DFT results

## Cl1 Er1 O4 Sb2 (P4/mmm)
DFT (r2SCAN) results
electron effective mass: 0.29 m_e

## PbYCuTe3 (Cmcm)
r²SCAN+rVV10 results
electron effective mass: 0.42 m_e

## Li1 Na2 Pa1 S4 (P2/m)
DFT (r2SCAN) results
electron effective mass: 8.80 m_e

## NH4CdCl3-type strontium hafnium selenide
r²SCAN+rVV10 results
electron effective mass: 0.51 m_e